Simulation summary

According to PBE0-D3(BJ), the gas-phase reaction AlCl2(O2CH) → AlHCl2 + CO2 (remark: not checked against measurements) has a reaction enthalpy at 298 K of 173.7 kJ/mol and a reaction entropy at 298 K and 1 bar of 155 J/(mol K).
At the ωB97X-D3(BJ) level, gaseous FeCl3⁻ (quintet, anion of: iron trichloride) shows a Hirshfeld charge on the Fe atom of 0.21 e, a Hirshfeld charge on each Cl atom of -0.40 e, a Hirshfeld spin population on the Fe atom of 3.61 and a Hirshfeld spin population on each Cl atom of 0.13.
At the HSE06+rVV10 on r2SCAN+rVV10 geometries level, one Ag atom on free-standing monolayer h-BN with a V_B + 3 O complex (single B vacancy, 3 rim atoms replaced by O) (remark: not checked against measurements) shows a barrier to pass through the sheet from where it lands of 3.91 eV.
At the LC-ωPBE-D3(BJ)/SMD//B3LYP-D4 level, H$_3$PO$_4$-mediated B–O bond scission in the B$_2$O$_3$ model cluster B(OH)$_2$-OB(OH)$_2$ in water (microsolvated by 3 extra waters, 1 mol/L etchant, associative route) (remark: this method missed its lab check; in ωB97M-V/SMD it lies below a neighboring minimum, so is no barrier from that side) shows a Gibbs energy of the second transition state relative to the separated reactants (H transfer, 25 °C) of 39.6 kJ/mol.
At the ωB97M-V/SMD//B3LYP-D4 level, the aqueous cleavage of the Si-N bond of Si(NH2)3-N(SiH3)2 (a cluster model of silicon nitride) by NH2OH (by its O) (microsolvated by 3 extra waters, 1 mol/L etchant, associative route) (remark: this method missed its lab check) shows an electronic energy of the reactant complex relative to the separated reactants of -37.6 kJ/mol, an electronic energy of the first transition state relative to the separated reactants (Si-O forms) of 13.5 kJ/mol, an electronic energy of the first intermediate relative to the separated reactants (adduct) of -63.8 kJ/mol, an electronic energy of the second transition state relative to the separated reactants (H transfer) of -21.2 kJ/mol, an electronic energy of the second intermediate relative to the separated reactants (adduct) of -31.0 kJ/mol and an electronic energy of the third transition state relative to the separated reactants (Si-O forms) of -0.4 kJ/mol.
According to r2SCAN+rVV10, the reaction Si-C + H2 → Si-H + H-C of one molecule with one Si-C bond in amorphous SiOCN (hydrogen content 11 at.%, cell composition Si$_{40}$O$_{40}$N$_{18}$C$_{10}$H$_{14}$) (at one 1.93 Å bond picked as typical, with the attacked Si bonded to 1 O, 1 N and 2 C, and the leaving C to 4 Si at angles of 102°, 107° and 113° to the bond, in the product) (remark: the glass is a bond-switching model) has a Bader charge of the attacked Si of 2.91 e, a Bader charge of the leaving C of -2.13 e, a Bader charge of the molecule's attacking H of -0.69 e and a Bader charge of the transferred H of 0.03 e.
At the PBE0-D3(BJ)//ωB97X-D3(BJ) level, the gas-phase electron-impact dissociative ionization e + PdBr$_2$ → PdBr⁺ + Br + 2e (remark: not checked against measurements; includes a large, rough spin-orbit shift) shows a thermochemical threshold energy at 0 K of 11.07 eV.
At the ωB97M-V//ωB97X-D3(BJ) level, gaseous ZrCp(OH) (name: (cyclopentadienyl)(hydroxo)zirconium) (remark: not checked against measurements; a ground state's spin is unsure) shows an adiabatic electron affinity of 0.20 eV and an anion vertical detachment energy of 0.27 eV.
At the ωB97M(2)//PBE0-D3(BJ) level, the gas-phase reaction Pb(OiPr)4 → Pb(OH)(OiPr)3 + propene (remark: not checked against measurements) shows a reaction enthalpy at 298 K of 71.6 kJ/mol.
According to r2SCAN, charge-compensated Eu-doped tetragonal Hf$_{0.5}$Zr$_{0.5}$O$_2$ (P42/nmc) with Eu on 6.25% of cation sites and vacancies on 1.56% of O sites (σ = 0, single SQS configuration, Hf$_{15}$Zr$_{15}$Eu$_2$O$_{63}$) (remark: not checked against measurements; the tetragonal cell is distorted, and is tetragonal only on average) has a shortest edge of the pseudocubic cell of 5.115 Å, a middle edge of the pseudocubic cell of 5.117 Å and a longest edge of the pseudocubic cell of 5.203 Å.
According to r2SCAN+rVV10, pyrrole adsorbed on bare NiAl(110) (adsorbed as the whole molecule, 1.08 per square nanometre) has a net Bader charge on the adsorbate of 0.05 e and a work function change on adsorption of -0.66 eV.
At the r2SCAN+rVV10 level, a shorted capacitor of polar (Pca21) Hf0.5Zr0.5O2 (001) between Cu(001) electrodes (8 cation planes thick, ordered alloy, fcc Cu strained to fit the film, abrupt single-domain model, polarization counted from cubic fluorite) (remark: the same calculation in HSE06 missed its lab check) shows an electron barrier (interface that the polarization points away from) of 1.87 eV, an electron barrier (interface that the polarization points toward) of 1.95 eV, a hole barrier (interface that the polarization points away from) of 2.73 eV and a hole barrier (interface that the polarization points toward) of 2.65 eV.
At the B2GP-PLYP-D3(BJ)//ωB97X-D3(BJ) level, the gas-phase ion-pair formation e⁻ + SnH2(NMe2)2 → SnH2(NMe2)⁺ + NMe2⁻ + e⁻ (remark: not checked against measurements) shows a thermochemical threshold energy at 0 K of 8.58 eV.
According to HSE06 on r2SCAN geometries, an O atom (bonded to 2 Ga and 1 Zn; 3.53 Å from the defect) at an O vacancy (charge 0; the missing O was bonded to 1 In and 3 Ga; nearest metals Ga at 1.8 Å, Ga at 2.3 Å, Ga at 2.3 Å, In at 2.4 Å and Ga at 3.6 Å) in non-crystalline InGaZnO$_4$ (remark: such values missed their lab check; a learned potential made the glass; it may ionize in a larger cell) has a quadrupole coupling C_Q of ¹⁷O of 5.58 MHz.
According to RPBE//rev-vdW-DF2, Pt(PF$_3$)$_3$ dissociation into Pt(PF$_3$)$_2$ and PF$_3$ on the Si-terminated (011) surface of PtSi (lattice axes b < a < c) (remark: this method puts whole depositions too far uphill) has a reaction energy (each species adsorbed separately) of -0.21 eV.
According to HSE06, the As$_{\mathrm{Si}}$–Va$_{\mathrm{C}}$ pair in 4H-silicon carbide (No. 186) (lowest-energy configuration for each charge state) (remark: a charge isn't stable at this strain; not checked against measurements) has a transition level above the valence band top at -2% biaxial strain in the (001) plane (0/-1) of 2.276 eV.